Simulation summary

[r2SCAN] antifluorite distrontium silicide(110) surface, Sr2Si-terminated, with Sr2Si beneath: Sr surface-atom displacement along the outward normal, referenced to the slab center = -0.06 Å, Si surface-atom displacement along the outward normal, referenced to the slab center = -0.18 Å
[HSE06] m-hafnium oxide, titanium on the hafnium site complexed with indium on the hafnium site: pair binding energy (isolated defects minus complex) for EF at midgap = 0.17 eV, pair binding energy (isolated defects minus complex) for EF at the CBM = -0.33 eV, pair binding energy (isolated defects minus complex) for neutral defects = 0.19 eV